DFT results

Within r²SCAN, NiSi8 (space group R3m) is found to have an ω_max(Γ) without LO-TO splitting of 511 cm⁻¹, a wavenumber of the softest optical phonon of 52 cm⁻¹ and an rms vibrational wavenumber of 340 cm⁻¹.
Within r²SCAN, BaPd2P4 (space group I4/mmm) is found to have an ω_max(Γ) without LO-TO splitting of 480 cm⁻¹, a wavenumber of the softest optical phonon of 75 cm⁻¹ and a frequency of Ba vibrating in phase with its periodic images of 82 cm⁻¹.
Within r²SCAN, Lu3YMg2B4 (space group P-3m1) is found to have an ω_max(Γ) without LO-TO splitting of 727 cm⁻¹, a wavenumber of the softest optical phonon of 20 cm⁻¹ and a frequency of Y vibrating in phase with its periodic images of 67 cm⁻¹.
Within r²SCAN, LiNbRu2 (space group Fm-3m) is found to have an ω_max(Γ) without LO-TO splitting of 454 cm⁻¹, a wavenumber of the softest optical phonon of 147 cm⁻¹ and an rms vibrational wavenumber of 251 cm⁻¹.
Within r²SCAN, DyAl2Si2 (space group P-3m1) is found to have an ω_max(Γ) without LO-TO splitting of 385 cm⁻¹, a wavenumber of the softest optical phonon of 153 cm⁻¹ and an rms vibrational wavenumber of 258 cm⁻¹.
Within r²SCAN, SrPd2Tl3 (space group P6/mmm) is found to have an ω_max(Γ) without LO-TO splitting of 159 cm⁻¹ and a wavenumber of the softest optical phonon of -35 cm⁻¹.
Within r²SCAN, K2CaMgH6 (space group Fm-3m) is found to have an ω_max(Γ) without LO-TO splitting of 1426 cm⁻¹, a frequency of the most intense Raman mode in the 700–1400 cm⁻¹ range of 1143 cm⁻¹, a dS/dΩ of the strongest Raman line within 700–1400 cm⁻¹ of 14.0 10⁻⁹ per cm and steradian, a total Raman scattering efficiency in the 700–1400 cm⁻¹ range (excluding LO modes) of 15.6 10⁻⁹ per cm and steradian and an integrated intensity of the strongest Raman peak between 700 and 1400 cm⁻¹ relative to the whole spectrum of 79 %.
LaAcCl4F2 (space group P-6m2) was studied in r2SCAN+rVV10, where its ω_max(Γ) without LO-TO splitting equals 353 cm⁻¹, its frequency of the most intense Raman mode in the 120–400 cm⁻¹ range equals 222 cm⁻¹, its dS/dΩ of the strongest Raman line within 120–400 cm⁻¹ equals 97.0 10⁻⁹ per cm and steradian, its total Raman scattering efficiency in the 120–400 cm⁻¹ range (excluding LO modes) equals 173.0 10⁻⁹ per cm and steradian and its integrated intensity of the strongest Raman peak between 120 and 400 cm⁻¹ relative to the whole spectrum equals 56 %.
Within r²SCAN, BeSeO4 (beryllium selenate) (space group I-4) is found to have an ω_max(Γ) without LO-TO splitting of 906 cm⁻¹, a frequency of the most intense Raman mode in the 120–400 cm⁻¹ range of 398 cm⁻¹, a dS/dΩ of the strongest Raman line within 120–400 cm⁻¹ of 74.4 10⁻⁹ per cm and steradian, a total Raman scattering efficiency in the 120–400 cm⁻¹ range (excluding LO modes) of 122.5 10⁻⁹ per cm and steradian and an integrated intensity of the strongest Raman peak between 120 and 400 cm⁻¹ relative to the whole spectrum of 16 %.
Within r²SCAN, Nb2MoSnH2 (space group P42/mmc) is found to have an ω_max(Γ) without LO-TO splitting of 1528 cm⁻¹, a wavenumber of the softest optical phonon of 93 cm⁻¹ and a frequency of H vibrating in phase with its periodic images of 1251 cm⁻¹.
Within r²SCAN, SnCl2·H2O (space group Pnma) (window: 120 400) is found to have an ω_max(Γ) without LO-TO splitting of 3716 cm⁻¹.
SrPt2As2 (space group P21/c) was studied in r²SCAN, where its ω_max(Γ) without LO-TO splitting equals 225 cm⁻¹, its wavenumber of the softest optical phonon equals 35 cm⁻¹ and its frequency of Sr vibrating in phase with its periodic images equals 117 cm⁻¹.